Simulation summary

| formula | symmetry | case | theory | remark | quantum efficiency at 248 nm [%] |
|---|---|---|---|---|---|
| tetragonal Bi12GeO20 | I-4 | wavelength: 248, thickness: 2000, diameter: 50, bias: 3, gap: HSE06, bands: semilocal, permittivity: 40 | a photodiode's simulation (drift-diffusion from r2SCAN and HSE06, with an input set by hand) | with an input set by hand | 100 |
| beta-V2O5 | - | - | a photodiode's simulation (drift-diffusion, with HSE06's gap and AMSET on r2SCAN's bands) | - | 100 |